{"formula": "melt-quenched amorphous InGaZnO₄ (quench rate 270 K/ps)", "case": "O atom (neighbours Ga at 1.84 Å (which has 4 O), Ga at 1.91 Å (4 O), Ga at 1.96 Å (4 O)), pristine, quenched model 3, 1 eV broadening, energies calibrated against the measured ZnO peak", "xc": "r²SCAN with half a core hole", "remark": "such values missed their lab check; a learned potential made the glass", "O K-edge absorption onset at a cross section of 0.25 Mb [eV]": 532.93, "centre of gravity of the oxygen K-edge X-ray absorption spectrum over 528–548 eV [eV]": 539.09, "energy of the sole O K-edge XANES peak [eV]": 535.8}